Simulation summary

Q: What does r²SCAN+U give for Li2MnSn3O8 (R-3m)?
A: The abs(m_spin) on Mn (SOC) is 4.27 μB.

Task: estimate the r²SCAN+U+rVV10 result for CsMnSn2Cl8 (#2).
Answer: abs(m_spin) on Mn (SOC) 3.75 μB and total spin magnetic moment with spin-orbit coupling 4.00 μB per formula unit

Q: What does r2SCAN give for ScZr2Ir4Zn (R-3m)?
A: The abs(m_spin) on Ir (SOC) is 0.21 μB and the total spin magnetic moment with spin-orbit coupling is 0.72 μB per formula unit.

Q: What does r²SCAN+U give for RbNpO3 (#221)?
A: The abs(m_spin) on Np (SOC) is 1.73 μB.